DFT results

Formula; Space group; Theory; Remark; Formation energy [eV atom⁻¹]
Cu2ZnGeSe4; I-4; LDA; doubtful: it includes the strain energy of another functional's geometry; -0.31
PtC₂O₄; P2₁/c; r2SCAN+rVV10; -; -0.87